- Si: the Si(001) surface with 2 B, 1 P and 2 H added, and 2 Si removed, structure cbb449: PBEsol energy from the start 0.45 eV